Compound; Symmetry; System; Functional; Bulk elastic modulus [GPa]
Li2TiSiO5; Pnma; -; r²SCAN; 112
Mn₂Co₃Al; Cmmm; -; r²SCAN; 197
In₂AsS; P4/mmm; -; r²SCAN; 72
Hf₂SnSb₃; P2₁/m; -; r2SCAN+rVV10; 97
Sm3GaO6; Cmc21; -; r²SCAN; 145
ScCrOS₂; Pnma; -; r²SCAN; 83
Pd3Bi2Se2; C2/m; no spin; r2SCAN+rVV10; 67
Cu2BeGeS4; I-42m; -; r²SCAN; 89